Calculated properties

BaMgAu (space group #187), neutral C(i) defect, supercell size: 24 atoms, reference: pure elements by PBEsol (remark: doubtful) → ΔEf 2.11 eV
orthorhombic perovskite barium lead oxide, neutral Xe(i) defect, supercell size: 30 atoms, reference: pure elements by r2SCAN+SOC (remark: doubtful: it includes the strain energy of another functional's geometry) → ΔEf 8.09 eV
Sr2H3B5O11 (space group C2), neutral H vacancy (2-fold site), 42-atom cell, from the pure elements by r2SCAN+D3(BJ) (remark: doubtful: it includes the strain energy of another functional's geometry) → ΔEf 2.95 eV
YNi3AlB (space group P6/mmm), neutral Y vacancy (next to 6 Al, 12 Ni and 2 Y), 36-atom cell, from the pure elements by MACE-MPA-0 (machine-learned potential) → ΔEf 1.44 eV
ZnNbF6 (space group P312), neutral H interstitial, 24-atom cell, from the pure elements by PBEsol → ΔEf 0.40 eV
NbVI6 (space group #162), neutral Ar(i) defect, supercell size: 24 atoms, reference: pure elements by rVV10 (remark: doubtful) → ΔEf 1.74 eV
disodium hexatitanate (space group #12), neutral Ti(Na) defect, supercell size: 42 atoms, reference: pure elements by PBEsol → ΔEf 1.88 eV
HfZrSSe3 (space group P-3m1), neutral S-on-Se antisite (site 3 of 3), 48-atom cell, from the pure elements by r2SCAN+D3(BJ) → ΔEf -0.47 eV
Cd5ZnS2Se4 (space group #8), neutral Se(S) defect (site 2 of 2), supercell size: 36 atoms, reference: pure elements by PET-MAD-S 1.6 (machine-learned potential) → ΔEf 0.17 eV
HfCuGaAl (space group Pmmm), neutral Cu-on-Al antisite, 32-atom cell, from the pure elements by MACE-MPA-0 (machine-learned potential) → ΔEf 0.58 eV
Ti3WMo2B4 (space group Amm2), neutral Mo-on-Ti antisite (12-fold site), 30-atom cell, from the pure elements by OFR2 (remark: doubtful: it includes the strain energy of another functional's geometry) → ΔEf 0.56 eV
Sc2HfRu3 (space group P4/mmm), neutral Sc-on-Hf antisite, 24-atom cell, from the pure elements by PBEsol → ΔEf 0.70 eV
Pb6S2SeTe3 (space group #12), neutral V(Pb) defect (site 2 of 2), supercell size: 36 atoms, reference: pure elements by PBEsol (remark: doubtful) → ΔEf 1.91 eV
PtAgCu6 (space group P4/mmm), neutral Pt-on-Ag antisite, 32-atom cell, from the pure elements by MS0 (remark: doubtful: it includes the strain energy of another functional's geometry) → ΔEf -0.91 eV
AgCu19 (space group P-1), neutral Cu vacancy (site 9 of 10), 40-atom cell, Ag-rich by SOGGA11 (remark: doubtful: it includes the strain energy of another functional's geometry) → ΔEf 0.56 eV
In2Ga5P6As (space group P1), neutral P vacancy (site 1 of 6), 42-atom cell, from the pure elements by r2SCAN+rVV10 → ΔEf 2.92 eV
Ca2CoPt3Si4 (space group #115), neutral V(Si) defect (site 1 of 3), supercell size: 30 atoms, reference: pure elements by BEEF-vdW (remark: doubtful: it includes the strain energy of another functional's geometry) → ΔEf 0.82 eV
PtAs (space group P-3m1), neutral As vacancy, 36-atom cell, As-rich by r2SCAN+SOC (remark: doubtful: it includes the strain energy of another functional's geometry) → ΔEf 3.08 eV
Pt2Pd3Cu (space group P4/mmm), neutral N interstitial, 54-atom cell, from the pure elements by PBEsol → ΔEf 1.77 eV
Sr2In (space group #139), neutral V(In) defect, 27-atom host supercell, In-rich regime by PBEsol → ΔEf 1.33 eV
TiMoCo6 (space group #25), neutral Co(Ti) defect, supercell size: 32 atoms, reference: pure elements by PBEsol → ΔEf 1.42 eV
Mo3Ru (space group #223), neutral V(Ru) defect, 32-atom host supercell, Ru-rich regime by r2SCAN → ΔEf 3.01 eV
Ta3Nb2N5 (space group P-6m2), neutral N vacancy (next to 6 Nb), 40-atom cell, from the pure elements by r2SCAN → ΔEf 4.87 eV
Ta2BP (space group P63/mmc), neutral P interstitial, 32-atom cell, from the pure elements by LDA (remark: doubtful: it includes the strain energy of another functional's geometry) → ΔEf 2.46 eV